DFT results

Within LAK on r²SCAN geometries, an O atom (bonded to 3 In and 1 Zn; 3.35 Å from the defect) at interstitial H (charge +1; as a hydroxyl; nearest metals Zn at 2.4 Å, Zn at 2.5 Å, In at 2.7 Å, Ga at 3.5 Å and In at 3.6 Å) in low-density a-InGaZnO4 model with ρ = 5.24 g·cm⁻³ (remark: such values missed their lab check; a learned potential made the glass) is found to have a nuclear quadrupole coupling constant C_Q of ¹⁷O of 2.22 MHz.